At the DD-PBE0 on HSE06 geometries level, a substitutional P impurity at the Ga site ($\mathrm{P_{Ga}}$) in gallium arsenide (GaAs) (charge +1, spin 1/2, about C3v symmetry, nucleus: As with 4 Ga at 2.45 Å, 7.99 Å from the atom with the most spin, mean of 6 alike) (remark: rough, as it's sensitive to the k-mesh; the isotropic part lacks core polarization) shows an A$_{iso}$(⁷⁵As) of 22.5 MHz and a ⁷⁵As dipolar hyperfine coupling A$_{dip}$ (A∥ = A$_{iso}$ + 2A_dip) of 0.52 MHz.